Q: What does r²SCAN+rVV10 with HSE06 band edges give for Mo(111)/monolayer ZrS2 (remark: the sheet didn't stay whole; this method failed a lab check: a barrier's change between two contacts, against spectra)?
A: The electron barrier is 0.535 eV and the hole barrier is 1.45 eV.